Computed values

A substitutional beryllium impurity at the gallium site neighboring a substitutional oxygen impurity at the arsenic site in GaAs (gallium arsenide) (charge -1, spin 1/2, about Cs symmetry, nucleus: Be with 1 O at 1.62 Å and 3 As at 2.32 to 2.47 Å, part of the defect, 3.75 Å from the atom with the most spin) was studied in DD-PBE0 on HSE06 geometries (remark: this charge is never the stable one), where its isotropic ⁹Be hyperfine coupling a equals 0.00 MHz, its axial ⁹Be hyperfine coupling b (A∥ = a + 2b) equals -0.24 MHz, its quadrupole coupling eQVzz/h of ⁹Be equals -0.92 MHz and its net spin on the atom (in its Voronoi cell) equals 0.011 electrons. A substitutional beryllium impurity at the boron site neighboring a nitrogen antisite on the boron site in hexagonal boron nitride (at the measured lattice, charge 0, spin 1/2, about Cs symmetry, nucleus: Be with 3 N at 1.53 to 1.59 Å, part of the defect, 2.55 Å from the atom with the most spin) was studied in DD-PBE0 on HSE06 geometries, where its isotropic ⁹Be hyperfine coupling a equals 1.11 MHz, its axial ⁹Be hyperfine coupling b (A∥ = a + 2b) equals -0.51 MHz, its quadrupole coupling eQVzz/h of ⁹Be equals 2.33 MHz and its net spin on the atom (in its Voronoi cell) equals 0.010 electrons.